Task: estimate the r²SCAN+rVV10 result for a Hg-on-Zn substitution in stannite-type Cu2ZnSiTe4 (1 out of 4).
Answer: ΔE_sub 0.70 eV

Q: What does LDA give for a Mg-on-Al substitution (site 2 of 6) in GaAl6NP6 (Cm, no. 8) (1 out of 18) (remark: doubtful: it includes the strain energy of another functional's geometry)?
A: The ΔE_sub is 1.29 eV.